First-principles data

GGA-PBEsol gives GaSc2Al3N6 (P3m1) an elastic tensor component C33 of 543.2 GPa, an elastic tensor component C44 of 142.7 GPa, a Poisson's ratio (Voigt–Reuss–Hill average) of 0.222, a longitudinal sound velocity vl (polycrystalline) of 9.743 km/s, an aggregate shear-wave velocity VS of 5.827 km/s and a ΘD (elastic) of 907.7 K. GGA-PBEsol gives Y2CN2O2 (P63/mmc) (remark: without LO-TO splitting) a highest-frequency Γ mode without LO–TO splitting of 2203 cm^-1.